rock-salt ScN (Fm-3m)
functional: TPSS
D(E) averaged from about 0.4 eV below to about 0.4 eV above E$_{F}$: 0.035 states/eV per atom

C$_{4}$NZr$_{5}$ (C2/m), neutral C monovacancy (site 2 of 2), 30-atom cell
functional: DFT (r2SCAN)
D(E) averaged from about 0.4 eV below to about 0.4 eV above E$_{F}$: 0.212 states/eV per atom